| Compound | Symmetry | System | Method | Remark | Result |
|---|---|---|---|---|---|
| InGaZnO4 with an amorphous structure | - | O atom (bonded to 2 In, 1 Ga and 1 Zn; 3.15 Å from the defect) at an O vacancy (charge +2; the missing O was bonded to 1 In and 2 Ga; nearest metals Ga at 1.9 Å, Ga at 2.2 Å, In at 2.3 Å, Zn at 2.8 Å and Zn at 2.9 Å) | DFT (r2SCAN) | not checked against measurements; a learned potential made the glass; without the cell's charged background, about 0.2 eV higher per unit of positive charge; with the core hole its sign may differ | initial-state contribution to the O 1s binding energy shift from the average over O atoms in the defect-free film 0.12 eV; O 1s binding energy shift without final-state effects, relative to the same atom in the absence of the defect 0.16 eV |
| α-quartz SiO2 | P3221 | Au on Si's site, charge -2, spin 1/2, about C1 symmetry, nucleus: O with 1 Si at 1.56 Å and 1 Au at 2.22 Å, 2.22 Å from the atom with the most spin | r2SCAN on HSE06 geometries | the sign means little, as η is near 1 | ¹⁷O quadrupolar coupling constant CQ -3.95 MHz |
| gas-phase ion-pair formation e⁻ + ZnH(SiMe3) → Zn(SiMe3)⁺ + H⁻ + e⁻ | - | - | B2GP-PLYP-D3(BJ)//ωB97X-D3(BJ) | not checked against measurements | thermochemical threshold at 0 K 8.44 eV |
| adsorbate-free W(110) | - | surface W atom (bonded to H and 10 W, and to Si of the adsorbate; 0.1 Å above the adsorbate-free surface's top heavy atom; one of 6 alike) beside intact adsorbed trisilylamine, coverage 0.88 per nm² | RPBE ΔSCF on r2SCAN+rVV10 geometries | its lab check passed, but had no case like this; partly dissociated, with a bond stretched by over 18%; at best metastable, as a reacted form is lower | W 4f7/2 core-electron binding energy (CEBE) from EF on a scale anchored to one measured line 31.12 eV; W 4f7/2 binding energy shift relative to the substrate peak -0.27 eV |
| wurtzite ZnO | P63mc | Sn on Zn's site, in its lowest form at each charge | hybrid DFT (HSE06) | not checked against measurements | lowest principal value of the elastic dipole tensor for q = +2, EF = E_VBM (positive = expansive) 8.5 eV; median eigenvalue of Pij for q = +2 and EF = Ev (positive = lattice expansion) 12.4 eV; elastic dipole tensor, max. principal value (q = +2, EF at VBM, > 0 for expansion) 12.4 eV |
| adsorbate-free Mo(110) | - | Cl atom (bonded to 3 Mo of the surface) of the adsorbed product of the step TaCl5 → TaCl4* + Cl*, coverage 0.89 per nm² | PBEsol ΔSCF on r2SCAN+rVV10 geometries | its lab check passed, but had no case like this; the product may have lower forms | Cl 2p3/2 core-electron binding energy (CEBE) from EF on a scale anchored to one measured line 199.38 eV |
| gas-phase reaction [AlH2I]2 → 2 AlH2I | - | - | a collision-limit estimate on PBE0-D3(BJ) | not checked against measurements | upper limit of log10 k∞ (k∞ in s⁻¹) at 200 °C 3.6; upper limit of log10 k∞ (k∞ in s⁻¹) at 300 °C 6.2; upper limit of log10 k∞ (k∞ in s⁻¹) at 400 °C 8.0 |
| SiN* → N* + Si* on Al/Sc-terminated Al3Sc(111) | - | - | harmonic transition-state theory on RPBE//rev-vdW-DF2 | - | log10 of the forward rate constant in s⁻¹ at 200 °C 3.7; log10 of the forward rate constant in s⁻¹ at 300 °C 5.3; log10 of the forward rate constant in s⁻¹ at 400 °C 6.4; log10(k_rev/s⁻¹) at 300 °C, per site at unit coverages 4.1 |